We ran GGA-PBEsol on a (110) film of Ac (about 10 Å thick, with Y for the outermost Ac) and found that its density of states within about 0.2 eV of the Fermi level is 1.878 states/eV per atom.
We ran GGA-PBE on the (100) face of VTiO4 in #119 (7.5 Å film) and found that its density of states within about 0.2 eV of the Fermi level is 0.347 states/eV per atom, its spin polarisation near the Fermi level is 70.67 % and its largest spin moment on one atom is 0.775 μB.
We ran r²SCAN on the (110) face of beta-SrSi2 (10.9 Å film) and found that its density of states within about 0.2 eV of the Fermi level is 0.376 states/eV per atom.
When the (010) face of GeSiC in #12 (6.9 Å film) is calculated with r²SCAN, the density of states within about 0.2 eV of the Fermi level is 0.234 states/eV per atom.
When the (10-10) face of ZrHfC2 in #166 (4.7 Å film) is calculated with GGA-PBE, the density of states within about 0.2 eV of the Fermi level is 0.878 states/eV per atom.
We ran DFT-LDA on a (110) film of PtAl (about 13 Å thick, with Mn for the outermost Al) and found that its density of states within about 0.2 eV of the Fermi level is 0.509 states/eV per atom, its spin polarisation near the Fermi level is -2.40 % and its largest spin moment on one atom is 3.855 μB.
We ran WC on the (110) face of Cu2Ni in #71 (10.2 Å film) (remark: doubtful) and found that its density of states within about 0.2 eV of the Fermi level is 0.676 states/eV per atom.
We ran DFT-LDA on the (11-20) face of PtCoSi4 in #166 (5.8 Å film) and found that its density of states within about 0.2 eV of the Fermi level is 0.490 states/eV per atom.
When the (010) surface of Ni2SiGe in Pmc21 (5.8 Å film) is calculated with RPBE, the density of states within about 0.2 eV of the Fermi level is 0.648 states/eV per atom.
We ran GGA-PBE on the (010) face of ZrHfSi2 in #11 (5.7 Å film) and found that its density of states within about 0.2 eV of the Fermi level is 0.403 states/eV per atom.
We ran DFT-LDA on AgTi2 in #139 and found that its density of states within about 0.2 eV of the Fermi level is 0.740 states/eV per atom and its mean Fermi velocity is 3.294 10⁵ m/s.
We ran vdW-DF-cx on AlCu in P-6m2 and found that its density of states within about 0.2 eV of the Fermi level is 0.229 states/eV per atom and its mean Fermi velocity is 8.588 10⁵ m/s.
We ran GGA-PBE on TiGeSb in #129 and found that its density of states within about 0.2 eV of the Fermi level is 0.442 states/eV per atom.
When the (10-10) face of In3Ni2 in #164 (7.5 Å film) is calculated with DFT-LDA, the density of states within about 0.2 eV of the Fermi level is 0.482 states/eV per atom.
When the (10-10) face of FeCo in #166 (5.7 Å film) is calculated with GGA-PBE, the density of states within about 0.2 eV of the Fermi level is 1.092 states/eV per atom, the spin polarisation near the Fermi level is -61.97 % and the largest spin moment on one atom is 2.733 μB.
We ran PW91 on TiZrSi2 in #26 and found that its density of states within about 0.2 eV of the Fermi level is 0.294 states/eV per atom.
When the (110) face of Al2NiRu in #123 (6.3 Å film) is calculated with GGA-PBEsol, the density of states within about 0.2 eV of the Fermi level is 0.509 states/eV per atom.
We ran r²SCAN on an isolated sheet of SnZrSe4 in #12 (4 layers) and found that its density of states within about 0.2 eV of the Fermi level is 0.193 states/eV per atom.
We ran PBE+D4 on a (11-20)-oriented slab of CdAu (about 8 Å thick, with In for the outermost Cd) (remark: doubtful) and found that its density of states within about 0.2 eV of the Fermi level is 0.306 states/eV per atom.
We ran r²SCAN on the (010) face of PtCoGeSi in #26 (18.1 Å film) and found that its density of states within about 0.2 eV of the Fermi level is 0.290 states/eV per atom.
When Zr2ScC3 in #139 is calculated with rev-vdW-DF2, the density of states within about 0.2 eV of the Fermi level is 0.322 states/eV per atom.
When the (11-20) face of Hg2MgLi4Ge in #160 (11.4 Å film) is calculated with vdW-DF, the density of states within about 0.2 eV of the Fermi level is 0.262 states/eV per atom.
When SnZnCdNi in #156 is calculated with GGA-PBE, the density of states within about 0.2 eV of the Fermi level is 0.519 states/eV per atom and the mean Fermi velocity is 7.603 10⁵ m/s.
We ran DFT-LDA on the (001) face of rock-salt TaC in #225 (8.9 Å film) and found that its density of states within about 0.2 eV of the Fermi level is 0.313 states/eV per atom.